Computed values

YInI6 (C2); optB86b-vdW; calculated E_gap 1.62 eV
Ba3SrPd4Te4 (C2); MGGAC; harmonic average of the effective mass of holes over crystal directions 0.396 m₀
K2Na2SeTe (P4mm), Ag substituting for Na, 1 in 8; GGA-PBEsol; calculated widest band gap in the vicinity of the Fermi level 1.569 eV; calculated ε(lowest unoccupied) − ε(highest occupied) 1.569 eV
Ti4Ni4Ge3Si5 (Pm), substitutional Co impurity at the Ni site (Co(Ni)) (site 1 of 4), 1 in every 8 substituted; r²SCAN; lattice parameter a 5.802 Å; length of lattice vector b 2.998 Å; cell parameter along the c axis 13.15 Å; average distance from the dopant site to its 6 nearest neighbors 2.383 Å; relative change in mean atomic volume -0.250 %
FeRhS4 (P2_1/c), (010)-oriented surface, 5.5 Å thick; r²SCAN; density of states within about 0.2 eV of the Fermi energy 0.552 states/eV per atom
CaSnSeS (I-4m2); r²SCAN; mass density 4.407 g/cm^3; average nearest-neighbour interatomic distance 2.885 Å; lattice parameter a 5.883 Å; cell parameter along the c axis 11.75 Å; average nearest-neighbor distance around S (CN = 6) 2.917 Å; average nearest-neighbor distance around Se (CN = 6) 2.965 Å
LiZrRhPb (F-43m), neutral Zr-site vacancy (V(Zr)), vs. pure elements, 32 atoms/cell; LDA; ΔE_f 2.23 eV
CrMn3S6 (R-3), substitutional Zn impurity at the Mn site (Zn(Mn)) (site 2 of 2), 1 in every 9 substituted; GGA-PBEsol; density of states within about 0.4 eV of the Fermi energy 0.601 states/eV per atom; spin polarization near E_F -23.62 %; net spin magnetization integrated over the cell 12.95 μB; largest on-site spin moment 2.379 μB
ZnN2H4Te (P2_1), neutral H-site vacancy (V(H)) (site 1 of 4), vs. pure elements, 32 atoms/cell; r2SCAN+D3(BJ)-ATM; ΔE_f 1.51 eV
ordered Mg0.5Zn0.5Sc (Fm-3m); r²SCAN; lattice parameter a 6.907 Å
ZrW2MoS8 (Cm), neutral interstitial Li (Li(i)), vs. pure elements, 24 atoms/cell; HSE06+D3(BJ) (remark: doubtful: it includes the strain energy of another functional's geometry); ΔE_f -2.76 eV
delafossite CuAlO2 (R-3m), substitutional Ta impurity at the Cu site (Ta(Cu)), 25% Ta doping; HSE; calculated ε(lowest unoccupied) − ε(highest occupied) 0.000 eV; net spin magnetization integrated over the cell 1.997 μB; largest on-site spin moment 1.085 μB
CsNaSe (P4/nmm), substitutional Cd impurity at the Na site (Cd(Na)), 1 in every 8 substituted; r²SCAN; lattice parameter a 4.991 Å; cell parameter along the c axis 8.184 Å; average distance from the dopant site to its 4 nearest neighbors 2.980 Å; relative change in mean atomic volume 0.760 %
ScHfN2 (P6_3/mmc), neutral interstitial B (B(i)), vs. pure elements, 32 atoms/cell; TM (remark: doubtful: it includes the strain energy of another functional's geometry); ΔE_f 3.96 eV
Ca2Sc2Sb2P (I4/mmm); MACE-MPA-0 (machine-learned potential); heat of formation -1.07 eV/atom
NbMoCo4 (P-6m2); PBEsol+DMFT; largest screened d-shell local moment in the paramagnetic phase 0.327 μB; max. instantaneous d moment 1.794 μB